First-principles data

We ran r2SCAN+rVV10 on an unsupported (11-20) nanosheet of 8 cation layers taken from the wurtzite polymorph of AlN (P6_3mc) (nothing adsorbed on either face) (remark: not checked against measurements) and found that its surface excess stress parallel to the cell edge of length 4.97 Å (positive values indicate tension) is -0.79 N/m, its surface stress in the in-plane direction orthogonal to the 4.97 Å edge of the surface cell (positive values tensile) is -0.79 N/m and its magnitude of the surface shear stress along the 4.97 Å cell edge is 0.00 N/m.
When a free-standing (110) film of 6 cation layers cut from tetragonal (P42/nmc) HfO2 (indexed on a 3.6 × 3.6 × 5.2 Å cell, at -1.5% biaxial strain, bare) is calculated with r2SCAN+rVV10 (remark: not checked against measurements; it may have no barrier to the lower form; only metastable), the surface excess stress parallel to the cell edge of length 4.97 Å (positive values indicate tension) is 4.99 N/m, the surface stress in the in-plane direction orthogonal to the 4.97 Å edge of the surface cell (positive values tensile) is 6.71 N/m and the magnitude of the surface shear stress along the 4.97 Å cell edge is 0.03 N/m.